DFT results

Within HSE06+SOC, Zn0.875Mg0.125Te/ZnSe0.125Te0.875 on ZnTe(001) is found to have an electron barrier from the first layer into the second of -0.163 eV, a hole barrier from the first layer into the second of -0.0234 eV, a calculated first layer's gap of 2.02 eV and a calculated second layer's gap of 1.84 eV.
P21/c As2Se3(010) on Pnma SnS(100) was studied in r2SCAN+rVV10, where its work of separation equals 0.344 J/m², its shortest distance across equals 3.36 Å and its interface dipole equals -0.0185 eV.
Within r2SCAN+rVV10, Re(0001) deposited on ZnGeO3(0001) (remark: this method failed a lab check: work of separation) is found to have a work of separation of 2.18 J/m².
the Al0.4375Ga0.5625N/In0.0625Al0.9375N interface, pseudomorphic on AlN(0001) was studied in HSE06+SOC, where its electron barrier from the first layer into the second equals 0.431 eV, its calculated first layer's gap equals 4.26 eV and its calculated second layer's gap equals 4.97 eV.